DFT results

Ta2NbV2N5 (P3m1); GGA-PBEsol; density of states within about 0.4 eV of the Fermi energy 0.163 states/eV per atom
Hf2InTe4 (P2/m), titanium incorporated on the hafnium sublattice (site 1 of 2), 1 in 8; HSE (remark: doubtful: it includes the strain energy of another functional's geometry); substitution energy 0.51 eV
AgNiSO4F (P-1); PBEsol+DMFT; maximum dynamically screened moment of a d shell in the paramagnetic state 1.907 μ_B; largest instantaneous d-shell moment m_inst 1.932 μ_B
La2Pt3InGe4 (P-4m2); r2SCAN+D3(BJ)-ATM+SOC; density of states within about 0.4 eV of the Fermi energy 0.317 states/eV per atom
Ti2In2N (R-3m), (11-20) face, 7.8 Å film; AM05; vacuum work function 3.26 eV
RbGeF2Cl (P21/m), (010) face, 9.0 Å film; HSE; calculated minimum direct band gap 4.747 eV
MgPtPdGe (F-43m), neutral Pt vacancy, 32-atom cell; GGA-PBEsol; density of states within about 0.4 eV of the Fermi energy 0.438 states/eV per atom
MgS2O7 (P-1), antimony incorporated on the magnesium sublattice (site 1 of 2), 25% Sb; GGA-PBEsol; M_tot per cell 1 μ_B; largest local magnetic moment (spin contribution) 0.315 μ_B
Ti2Cr2CN3 (R-3m), (11-20) surface, 4.4 Å film; r²SCAN; magnetic moment 0.40 Bohr magnetons per atom
NbTe4 (P4/mcc), (100) face, 19.5 Å film; BEEF-vdW; vacuum work function 4.94 eV
Mg2PtGaO6 (R3), cadmium incorporated on the gallium sublattice, 1 in 4; r2SCAN+D3(BJ); substitution energy 3.65 eV
ScZr2Ni2 (P4/mbm), (100) face, 10.9 Å film; MS0 (remark: doubtful: it includes the strain energy of another functional's geometry); surface energy σ 1.70 J m⁻²
Cd2HgSeTe2 (P3m1); r²SCAN; lattice parameter a 4.549 angstrom; c lattice constant 22.23 angstrom
ZrAuGa (Pnma), (010) face, 8.0 Å film; HSE; calculated Eg 0.00 eV
MgCd5Te6 (R3), neutral Cd vacancy (site 3 of 3), 24-atom cell; GGA-PBEsol (remark: doubtful: the moment doesn't fit the electron count, so bands are partly filled on this k-mesh); M_tot per cell 0.954 μ_B; largest local magnetic moment (spin contribution) 0.114 μ_B
FrTl2Cl3 (I4/mmm), (100) face, 9.4 Å film; mBEEF (remark: doubtful: it includes the strain energy of another functional's geometry); surface energy σ 0.15 J m⁻²
Rb3K3Pd3SiC5 (P3), far pair; HSE; shortest Si–Si distance 5.410 angstrom
Pt2ZnGe2, (11-20) film, about 9 Å thick (on the ordered crystal's own axes), with Pd for the outermost Pt; r²SCAN; vacuum work function 4.54 eV
Au2Cu8Si, thin film exposing the (100) face, about 13 Å thick (on the ordered crystal's own axes); HSE; calculated Eg 0.00 eV
Na4TlI5 (Immm), (100) face, 9.1 Å film; r2SCAN+rVV10; calculated minimum direct band gap 3.240 eV
Hf3Ti4C2N5 (R3m), oxygen incorporated on the nitrogen sublattice (site 2 of 5), 6.67% O; TM; density of states within about 0.4 eV of the Fermi energy 0.325 states/eV per atom
In7GaTe2Se6 (P3m1), neutral gallium antisite on the selenium site (site 6 of 6), 48-atom cell; GAM; M_tot per cell 0.998 μ_B; largest local magnetic moment (spin contribution) 0.152 μ_B
VMo3 (Fm-3m), niobium incorporated on the vanadium sublattice, 1 in 8; r²SCAN; substitution energy 0.21 eV
AuSi7C8 (P1), middle pair; AM05 (remark: doubtful: it includes the strain energy of another functional's geometry); pair interaction energy (negative = attractive) -0.535 eV